Computed values

Within PBE, La2FeScO6 (R-3) (remark: doubtful: the run may have ended in a false, metastable or unconverged electronic or spin state) is found to have a density of states within about 0.2 eV of the Fermi level of 0.549 states/eV per atom, a spin polarisation near the Fermi level of -100 % and a largest spin moment on one atom of 0.925 μB. Within PBE, LiZn (Pm$\bar{3}$m, #221) is found to have a density of states within about 0.2 eV of the Fermi level of 0.302 states/eV per atom and a mean Fermi velocity of 10.80 10⁵ m/s. Within PBE, HfV$_2$N$_3$ (P$\bar{3}$m1, #164) is found to have a density of states within about 0.2 eV of the Fermi level of 0.706 states/eV per atom. diamond-structure Pb (Fd-3m) was studied in rev-vdW-DF2, where its density of states within about 0.2 eV of the Fermi level equals 0.296 states/eV per atom and its mean Fermi velocity equals 7.786 10⁵ m/s.